First-principles data

| Crystal | System | Functional | Remark | BE(Ru 3d5/2) relative to the Fermi edge with single-line experimental calibration [eV] | Ru 3d5/2 core-level shift with respect to the substrate line [eV] |
|---|---|---|---|---|---|
| H-covered Ru(0001) (θ = 1 ML, fcc sites) | surface Ru atom (bonded to 2 H and 9 Ru; level with the adsorbate-free surface's top heavy atom; one of 3 alike) beside reacted SiMe3(NEt2) (turned into C7H20NSi (with H from the slab, with no bond to the surface)), coverage = 0.99/nm2 | PBEsol ΔSCF on r2SCAN+rVV10 geometries | its lab check passed, but had no case like this; other products may be lower | 279.72 | -0.27 |